Computed values

Crystal; Symmetry; Case; Theory; Remark; Result
amorphous InGaZnO4 quenched at 270 K/ps; -; "Ga atom (bonded to 5 O; 2.58 Å from the defect) at interstitial H (charge -1; as a hydroxyl; nearest metals Ga at 2.2 Å, Ga at 2.3 Å, Ga at 2.6 Å, Zn at 2.7 Å and Ga at 2.8 Å)"; r2SCAN; "not checked against measurements; a learned potential made the glass; metals trap two of the electrons, and in HSE06 such forms are almost never as stable as charge +1; includes a lasting rearrangement of the glass; without the cell's charged background, about 0.2 eV higher per unit of positive charge; with the core hole its sign may differ"; "initial-state ΔBE(Ga 1s) vs. the Ga mean in the defect-free film 0.34 eV; defect-induced initial-state shift in the Ga 1s binding energy of the same atom 0.17 eV"
corundum-type gallia; -; hydrogen incorporated on the oxygen sublattice (HO), defects of charge +1 at 1×10²⁰ cm⁻³, 300 K, single-mode relaxation time approximation, no scattering by free electrons or holes; HSE06 (partly with r²SCAN force constants) + T-matrix and Boltzmann transport; "the same calculation in r2SCAN missed its lab check on dopants that give free carriers; the defect's scattering is probably a little low"; "frequency below which phonons carry 50% of the heat 2.5 THz; phonon MFP at 50% thermal conductivity accumulation 58 nm"
perovskite SrTiO3 with 1 Ti replaced by Sn in a supercell of 8 formula units; -; stress-free, space group R3, pseudocubic axes a ≤ b ≤ c; PBEsol; not checked against measurements; "a-axis length 3.913 Å; b 3.913 Å; lattice constant c 3.913 Å; V_cell/Z 59.91 Å³; avg. ∠M–X–M (X = anion linking MX₆ octahedra) 167.7 °; maximum deviation of the cell angles from 90° 0.1 °"
freestanding (001)-oriented tetragonal Hf0.5Zr0.5O2 (P42/nmc) thin film with a thickness of 4 cation layers; -; pristine surface, alternating planes of hafnium and zirconium, indexed using lattice parameters 3.6, 3.6 and 5.2 Å; HSE06 on r²SCAN+rVV10 geometries; not checked against measurements; E(parent bulk) − E(monoclinic P21/c bulk) 124.3 meV per cation
Ta(CH3O)2(NH3)* dissociation into Ta(CH3O)(NH3)* + CH3O* on the nitrogen-terminated (10-11) surface of ε-TaN; -; -; rev-vdW-DF2; this method puts whole depositions too far uphill; Δ_rE for separately adsorbed species -0.22 eV
hydroxylated monoclinic ZrO2(-111), with 4.5 bridging OH per nm²; -; "surface Zr atom (bonded to 6 O, and to O of the adsorbate; 1.3 Å below the adsorbate-free surface's top heavy atom) beside the adsorbed product of the step O-Zr(C5H5)(NMe2)2* + H2O → O-Zr(C5H5)(NMe2)(OH)* + HNMe2 (earlier: ZrCp(NMe2)3 binds at O-H and loses NMe2 as HNMe2), coverage 0.75 per nm²"; HSE06 ΔSCF on r²SCAN+rVV10 geometries; "its lab check passed, but had no case like this; the product may have lower forms; less sure for a transition metal in a compound"; binding energy offset of the zirconium 3d5/2 photoemission peak from the substrate's own peak 0.31 eV
gas-phase abstraction from MoF6 by atomic hydrogen to form MoF5 and HF; -; -; transition-state theory with Eckart tunneling on PW6B95-D3(BJ)//ωB97X-D3(BJ); not checked against measurements; "log10 rate constant (cm3 molecule-1 s-1, 100 °C, high-P limit) -12.3; log10 rate constant (cm3 molecule-1 s-1, 200 °C, high-P limit) -11.8; log10 rate constant (cm3 molecule-1 s-1, 300 °C, high-P limit) -11.4; log10 rate constant (cm3 molecule-1 s-1, 400 °C, high-P limit) -11.0"
hexagonal tantalum disilicide (TaSi2); P6222; boron interstitial defect (B_i); r²SCAN + defect scattering theory; not checked against measurements; "orientationally averaged specific residual resistivity (dilute limit) 30.2 μΩ cm per at.%; a-axis residual resistivity per atomic percent in the dilute limit 36.0 μΩ cm per at.%; Δρ_0,c per at.% in the dilute limit 18.7 μΩ cm per at.%"
amorphous In2O3; -; "In atom (bonded to 6 O; 3.82 Å from the defect) at interstitial H (charge +1; as a hydroxyl; nearest metals In at 2.5 Å, In at 2.6 Å, In at 2.9 Å, In at 3.1 Å and In at 3.3 Å)"; HSE06 on r²SCAN geometries; "such values missed their lab check, which had only other elements; a learned potential made the glass; the structure isn't a minimum in HSE06"; ¹¹⁵In quadrupolar coupling constant C_Q -192 MHz
3C-gallium monophosphide; -; aluminum incorporated on the gallium sublattice (AlGa), charge state 0, 1×10²⁰ defects per cm³; PBEsol (partly with r²SCAN force constants) + T-matrix and Boltzmann transport; the same calculation in r2SCAN missed its lab check; "phonon thermal conductivity degradation (T = 300 K) 27 %; increase in thermal resistivity at 300 K 3.8 m K/kW"
Si0.5Ge0.5(100)-(2×1), with one H on each dimer atom, then modified (H replaced by F: 1.6 per nm²); -; recoil ejection of SiF from the surface, recoil: 7.469 eV to whole SiF, direction: outward normal, Si-Ge bonds to surface: 3, depth of group's Si below highest atom: 1.53 Å, cell: 1.22 nm², temperature: 0 K, one trajectory; r²SCAN molecular dynamics; -; "restoring force on the SiF group at t = 110.8 fs 0.58 eV/Å; restoring force on the SiF group at t = 139.3 fs 0.46 eV/Å; restoring force on the SiF group at t = 173.8 fs 0.29 eV/Å"
SiC; P63mc; interstitial Li at the double Shockley stacking fault (6,2) on (0001), 4H polytype, Zhdanov numbers counted towards the Si face, charge +1, relative to its lowest site in the bulk on the polar fault's lower-energy side; r²SCAN (VASP); "not checked against measurements; uncertain by about 0.01 eV from the potential step across the fault"; "relative energy of the site coordinated by 4 C, 0.3 Å from the fault centre towards the cation-terminated face 0.135 eV; E_site (0.3 Å from the fault midplane toward the anion face, neighbors: 4 Si + 6 C) 1.530 eV; relative energy of the site coordinated by 4 Si and 6 C atoms, 2.2 Å from the fault centre towards the cation-terminated face 1.595 eV; relative defect energy ΔE at a site neighbouring 4 C, 2.2 Å from the fault mid-plane on the anion-face side 0.070 eV; relative energy of the site coordinated by 4 C, 2.8 Å from the fault centre towards the cation-terminated face 0.200 eV; E_site (2.8 Å from the fault midplane toward the anion face, neighbors: 4 Si + 6 C) 1.466 eV"
cubic carbon (C); Fd-3m; fluorine on a lattice site (FC), most favourable atomic arrangement for each defect charge; DD-r²SCAN; -; "trap level E_t − E_v (+1/0) 1.19 eV; rate of change with pressure of E_T − E_V for the (+1/0) level 5 meV/GPa; pressure coefficient of the (+1/0) transition level relative to the conduction band, as depth below the CBM 1 meV/GPa"
fcc copper; -; cobalt on a lattice site neighboring a single vacancy (CoCu–VCu), at the lowest point of the migration energy curve; RPBE; "a rival form or path lies close; the same calculation in PBEsol missed its lab check"; "algebraically smallest eigenvalue of P_ij, the elastic dipole tensor (positive if the crystal expands) -3.8 eV; intermediate eigenvalue of the elastic dipole tensor (positive for lattice expansion) -3.8 eV; maximum eigenvalue of the elastic dipole tensor P_ij (positive = expansive) -3.7 eV"
Si(100)-(2×1), with one H on each dimer atom; -; "band of the C-H stretch of CH2 bonded to two C (mixed with the antisymmetric C-H stretch of CH2 bonded to C and Si; one mode per cell) at the reacting site after the step Si-H* + Si(nPr)Cl3 → Si-Si(nPr)Cl2* + HCl, 1.2 nm² cell"; r²SCAN+rVV10; "not checked against measurements; this method's intensities are noisy on Si and Ge, and weak ones by twofold or more; the product may have lower forms"; I_IR per cell (E ⊥ surface) 0.4 km/mol
gaseous AlBr3(thf); -; name: tribromo(tetrahydrofuran)aluminium; ωB97X-D3(BJ); -; max. bond angle Br-Al-O 103 °
Si-O bond-breaking step in wet etching of SiO2 (modeled by the Si(OH)3-OSi(OH)3 cluster) by liquid water; -; pure water, 4 explicit water molecules added, via the associative pathway; ωB97M-V/SMD//B3LYP-D4; this method missed its lab check; "in vacuo electronic energy contribution to the free energy of activation at 25 °C -9.4 kJ mol⁻¹; solvation part of ΔG_act (continuum model, T = 25 °C) 2.7 kJ mol⁻¹; ZPE contribution to ΔG‡ at 25 °C 22.2 kJ mol⁻¹; thermal enthalpy contribution to the Gibbs free energy of activation at 25 °C -9.5 kJ mol⁻¹; entropic contribution (−TΔS‡) to the Gibbs free energy of activation at 25 °C 72.1 kJ mol⁻¹"
second intermediate in the aqueous cleavage of the Si-O bond of SiF3-OSiH3 (a cluster model of SiO2) by HO2⁻ (keeping its O-O bond); -; "3 further explicit waters, etchant at 1 mol/L, associative path; at this point: adduct"; B3LYP-D4/C-PCM; -; Si–O distance to the leaving group 1.727 Å
amorphous Ta2O5 with 4.7 OH per nm²; -; "reaction [C6H5N]H* + Hf(NMe2)4 → [C6H5N]Hf(NMe2)3* + HNMe2 (Hf(NMe2)4 = tetrakis(dimethylamido)hafnium) at a full inhibitor layer of aniline (bound by aniline + OH* → C6H6N* + H2O; 3.9 per nm²), less one molecule per cell,, 1.27 nm² cell"; rev-vdW-DF2//r²SCAN+rVV10; "not checked against measurements; from a constrained structure, not a true saddle; one patch of a glass that a learned potential made; the slab has a lower form; the true top may be higher"; "ΔE_TS (vs. separated reactants) -0.01 eV; barrier height measured from the adsorbed state 0.66 eV"
gas-phase reaction TiCp(NMe2)3 + NH3 → Ti(NH2)(NMe2)3 + CpH; -; -; r²SCAN-D4//PBE0-D3(BJ); not checked against measurements; ΔH_298K for the reaction 63.2 kJ mol⁻¹
amorphous indium gallium zinc oxide with an atomic ratio of In:Ga:Zn = 1:3:6; -; O atom (neighbours Ga at 1.83 Å (which has 4 O), Zn at 1.95 Å (4 O), Zn at 1.95 Å (4 O)), pristine structure from quench run 3, 1 eV line broadening, absolute energy scale set by the measured peak of ZnO; LAK with a full core hole on r²SCAN geometries; "not checked against measurements; a learned potential made the glass"; "cross section at the 1st of 2 maxima in the O K-edge NEXAFS spectrum 1.05 Mb; O K-edge XAS peak cross-section (peak 2 of 2) 0.47 Mb"
cubic PtBaP; P213; crystal structure from r2SCAN; HSE06 + Boltzmann transport with a constant mean free path; not checked against measurements; "Δρ_⊥/ρ_0 (orbital, averaged over three axes, Bλ = 100 T·nm) 2.6 %; Δρ_⊥/ρ_0 (orbital, averaged over three axes, Bλ = 1000 T·nm) 150 %; orbital Δρ/ρ (B ∥ I, three-axis average, Bℓ = 100 T nm) 0.75 %; orbital Δρ/ρ (B ∥ I, three-axis average, Bℓ = 1000 T nm) 9.4 %"
clean Ru(0001) surface; -; "surface Ru atom (bonded to 9 Ru, and to O of the adsorbate; level with the adsorbate-free surface's top heavy atom; one of 2 alike) beside intact adsorbed hexafluoroacetylacetone (enol), adsorption density 0.99 nm⁻²"; PBEsol ΔSCF on r²SCAN+rVV10 geometries; its lab check passed, but had no case like this; "E_B(Ru 3d5/2) (E_F = 0, calibrated to one experimental line) 279.76 eV; binding energy offset of the ruthenium 3d5/2 photoemission peak from the substrate's own peak -0.23 eV"
gas-phase reaction GeEt → Ge + Et; -; -; a collision-limit estimate on CCSD(T)//PBE0-D3(BJ); not checked against measurements; "upper-bound log10 k(p→∞) at 200 °C, with k in s⁻¹ -8.8; upper-bound log10 k(p→∞) at 300 °C, with k in s⁻¹ -4.4; upper-bound log10 k(p→∞) at 400 °C, with k in s⁻¹ -1.3"